{"formula": "GaAlBi2", "sg": "R3m", "case": "Sb(Bi) (next to 3 Al and 1 Ga), substituted fraction x = 1/14", "xc": "r²SCAN", "density of states within about 0.4 eV of the Fermi level [states/eV per atom]": 0.059}
{"formula": "In3GaSe4", "sg": "P-1", "case": "Cd(In) (site 3 of 3), substituted fraction x = 1/12", "xc": "r2SCAN+D3(BJ)", "remark": "doubtful: it includes the strain energy of another functional's geometry", "substitution energy [eV]": 0.87}
{"formula": "CaZn2AlSi", "sg": "Imm2", "xc": "r²SCAN", "density of states within about 0.2 eV of the Fermi level [states/eV per atom]": 0.194}
{"formula": "CaZn4Al2(101) surface", "sg": "I4/mmm", "case": "t_film = 4.1 Å", "xc": "r²SCAN", "work function [eV]": 4.53}
{"formula": "InGaSeTe", "sg": "P63mc", "case": "sheet, 1-layer slab", "xc": "MS1", "remark": "doubtful", "electron affinity [eV]": 3.99}
{"formula": "CaPd2PAs", "sg": "I4mm", "case": "(100) surface, 4.2 Å film", "xc": "rMS-RPBEl", "work function [eV]": 3.69}
{"formula": "Ba5Mg4Ga", "sg": "P4/mmm", "xc": "LDA", "remark": "doubtful", "density of states within about 0.2 eV of the Fermi level [states/eV per atom]": 0.794}
{"formula": "Al3PAs2", "sg": "I-4m2", "case": "(100) surface, 7.9 Å film", "xc": "HSE06", "calculated band gap [eV]": 1.83}
{"formula": "TiNbGaC", "sg": "P-6m2", "xc": "LDA", "density of states within about 0.4 eV of the Fermi level [states/eV per atom]": 0.318}
{"formula": "CdGeN2", "sg": "I-42d", "xc": "r²SCAN", "calculated widest gap near the Fermi level [eV]": 1.225, "calculated gap between filled and empty levels [eV]": 1.225}
{"formula": "ZnGa2GeO6", "sg": "P-3m1", "xc": "MGGAC", "calculated widest gap near the Fermi level [eV]": 0.348, "calculated gap between filled and empty levels [eV]": 0.348}
{"formula": "B5N4P", "sg": "I-4", "case": "C(N), substituted fraction x = 1/16", "xc": "AM05", "remark": "doubtful: it includes the strain energy of another functional's geometry", "substitution energy [eV]": 3.59}
{"formula": "TiTaCo2(110) surface", "sg": "P4/mmm", "case": "t_film = 8.0 Å", "xc": "HSEsol", "work function [eV]": 4.38}
{"formula": "V5MoMn4(101) surface", "sg": "P4/mmm", "case": "t_film = 5.6 Å", "xc": "PBEsol", "surface energy [J/m2]": 3.62}
{"formula": "NaTaOCl4", "case": "sheet", "xc": "HSE06", "calculated widest gap near the Fermi level [eV]": 4.163, "calculated gap between filled and empty levels [eV]": 4.163}
{"formula": "Ta4Ga2N(010) surface", "sg": "Pbam", "case": "t_film = 14.7 Å", "xc": "PBEsol", "density of states within about 0.2 eV of the Fermi level [states/eV per atom]": 0.536}
{"formula": "Mg15Co", "sg": "P-6m2", "xc": "r²SCAN", "lattice constant a [Å]": 6.268, "lattice constant c [Å]": 10.06}
{"formula": "Co6Pd2Ni", "sg": "C2/m", "xc": "r²SCAN", "net moment [μB/atom]": 1.39}
{"formula": "La2NTe", "sg": "Cccm", "case": "Br(Te), substituted fraction x = 1/8", "xc": "r²SCAN", "lattice constant a [Å]": 5.850, "lattice constant b [Å]": 13.44, "lattice constant c [Å]": 5.933, "mean distance from the doped site to its 16 nearest neighbours [Å]": 3.805, "change in volume per atom [%]": -0.383}
{"formula": "CaNiCuSi2", "sg": "I-4m2", "case": "N(i)^{×}, 25-site supercell, all Δμ = 0 relative to the elemental phases", "xc": "MS-B86bl", "remark": "doubtful: it includes the strain energy of another functional's geometry", "defect formation energy [eV]": -0.54}
{"formula": "La6Ag5Al(010) surface", "sg": "Cmmm", "case": "t_film = 8.0 Å", "xc": "BLYP", "remark": "doubtful: it includes the strain energy of another functional's geometry", "surface energy [J/m2]": 0.62}
{"formula": "Fe7PtNi6", "sg": "P4/mmm", "xc": "PBEsol", "energy of formation [eV/atom]": -0.05}
{"formula": "SrAuAs(110) surface", "sg": "I41md", "case": "t_film = 4.6 Å", "xc": "HSE06", "calculated smallest direct gap [eV]": 0.592}
{"formula": "Na2AuSn3", "sg": "P63/mmc", "case": "Au(Na)^{×} (6-fold site), 24-atom supercell", "xc": "CAM-B3LYP", "calculated gap between filled and empty levels [eV]": 0.141}